Calculations on an O atom (bonded to 1 Ga and 3 Zn; 2.76 Å from the defect) at an O vacancy holding two H (charge 0; as one H on metal and a hydroxyl; the missing O was bonded to 2 In and 1 Ga; nearest metals Ga at 1.9 Å, In at 2.3 Å, In at 2.5 Å, Zn at 3.2 Å and Zn at 3.8 Å) in non-crystalline In–Ga–Zn oxide with [In]:[Ga]:[Zn] = 5:1:6 with DFT (r2SCAN) (remark: not checked against measurements; a learned potential made the glass; it may ionize in a larger cell; with the core hole its sign may differ) yield an initial-state O 1s core-level binding energy shift relative to the O average in the defect-free film of 0.75 eV and an initial-state contribution to the O 1s binding energy shift, referenced to the same atom with no defect present of 0.00 eV.